Calculated properties

Within r2SCAN, a TiSnS4(110) slab (Imma) (7.5 Å thick) is found to have an EA of 5.5 eV.

A neutral lanthanum interstitial in LaRh2P2 (P3221) (periodic cell with 30 atoms) was studied in HSE12, where its electronic density of states near the Fermi level (within about 0.4 eV) equals 0.282 states/eV per atom.

The (100) surface of Ni7Ge2Si (I4/mmm) (5.4 Å film) was studied in HISS, where its theoretical bandgap energy equals 0.0 eV.

Within r2SCAN, a neutral argon interstitial defect in KAuHgS2 (P-1) (relative to the pure elements, supercell of 30 atoms) (remark: doubtful: it includes the strain energy of another functional's geometry) is found to have a defect formation enthalpy ΔH_f of 1.6 eV.

SnPbGe3Si (Cm) was studied in SevenNet-l3i5 (machine-learned potential), where its cell volume per atom equals 28 Å³ per atom.

Within MS-PBEl, Zr3Rh2PdAl3 (P-62m) is found to have an electronic density of states near the Fermi level (within about 0.4 eV) of 0.499 states/eV per atom.

Hf2Zr2O (P4/mmm) was studied in HSEsol, where its electronic density of states near the Fermi level (within about 0.4 eV) equals 0.548 states/eV per atom.

an AuAgCuIn(11-20) slab (P3m1) (6.0 Å thick) was studied in PBEsol, where its surface energy γ equals 0.8 J/m2.

A neutral oxygen interstitial defect in Ga5AlN6 (Pmm2) (relative to the pure elements, supercell of 48 atoms) was studied in LDA (remark: doubtful: it includes the strain energy of another functional's geometry), where its defect formation enthalpy ΔH_f equals 1.2 eV.

Within r2SCAN, palladium substituting for tantalum in rock-salt TaC (1 out of 16) is found to have an electronic density of states near the Fermi level (within about 0.4 eV) of 0.359 states/eV per atom.

Within SevenNet-0 (machine-learned potential), Pt substituting for Ag (site 6 of 6) in Ag2Cu (P3m1) (1 in 24) is found to have an energy of substitution of -0.3 eV.

Indium substituting for aluminum (site 4 of 5) in Ga3Al5P2As6 (R3m) (1 out of 15) was studied in PET-OMAD-S (machine-learned potential), where its energy of substitution equals 0.6 eV.

FeCo4Ni4 (I4/mmm) was studied in PBEsol, where its wavenumber of the lowest-lying optical phonon at the Brillouin zone centre (negative if imaginary) equals 183.3 cm⁻¹.

Niobium substituting for germanium in ilmenite-type ZnGeO3 (1 out of 8) was studied in PBEsol (remark: doubtful), where its total spin moment m_s of the cell equals 0.480 Bohr magnetons and its maximum atom-resolved spin moment equals 0.323 Bohr magnetons.

VPd (P4/nmm) was studied in LDA (remark: doubtful), where its Fermi velocity averaged over the Fermi surface equals 2.765 10⁵ m/s.

Within PBEsol, neutral nickel on the gallium site in Sc4NiCu2Ga (R-3m) (relative to the pure elements, supercell of 32 atoms) is found to have a defect formation enthalpy ΔH_f of 0.4 eV.

a PdIn2(010) slab (Fddd) (9.8 Å thick) was studied in PBEsol, where its electronic density of states near the Fermi level (within about 0.2 eV) equals 0.383 states/eV per atom.

Within WC, nickel substituting for rhodium in TaRhCo2 (P4/mmm) (with 25% nickel) (remark: doubtful: the average over energy may be far from the value at the Fermi level itself, and can even change the other way) is found to have an electronic density of states near the Fermi level (within about 0.4 eV) of 0.961 states/eV per atom.

Within LDA, a two-dimensional (2D) nanosheet of Ga3TeSeS (Cm) (layer count 2) (remark: doubtful) is found to have a valence band maximum below the vacuum level of 5.0 eV.

Within r²SCAN-L, Ta7Nb5Cr4 (P-43m) (remark: doubtful: it includes the strain energy of another functional's geometry) is found to have a mixing enthalpy with respect to Fm-3m Nb3Cr and Fm-3m Ta3Cr of -19.70 meV atom⁻¹.

Within PBEsol, a neutral tantalum-site vacancy (next to 12 Co, 3 Ta and 1 W) in Ta3WCo8 (P3m1) (periodic cell with 36 atoms) is found to have a mean outward relaxation of the nearest neighbours around the defect of -0.042 angstrom and a maximum host-atom displacement of 0.288 angstrom.

Within rVV10, a neutral Se vacancy (site 2 of 2) in ZrSe2Br2 (C2/m) (30-atom cell, from the pure elements) is found to have a defect formation enthalpy ΔH_f of 0.3 eV.

a CdZnO2(100) slab (Pna21) (8.8 Å thick) was studied in optPBE-vdW, where its valence band maximum below the vacuum level equals 5.7 eV.

MnFe6PtNi2 (P4mm) was studied in PBEsol (remark: doubtful: it relaxed to a cell whose proportions differ from the given one's by over 8%), where its electronic density of states near the Fermi level (within about 0.4 eV) equals 1.044 states/eV per atom, its spin polarization ratio near the Fermi energy equals -15.96 %, its Hill shear modulus equals 76.90 GPa, its E_Hill equals 204.2 GPa, its second-order elastic constant C11 equals 418.2 GPa and its second-order elastic constant C12 equals 44.06 GPa.